{"compound": "hexagonal tungsten carbide (WC)", "space_group": "No. 187", "system": "Be_W", "method": "PBEsol on r2SCAN geometries", "remark": "not checked against measurements; may not be converged with the cell's size", "Be impurity formation energy, referenced to bulk Be and bulk W [eV]": 4.69}